Crystal, Space group, Method, Remark, Energy of mixing from SeO2 and TeO2 in the P42/mbc structure [meV/atom]
monoclinic Te₅Se₃O₁₆, "Pm, monoclinic", SCAN+rVV10, doubtful: the cell and its end members may not have kept one structure, -7.041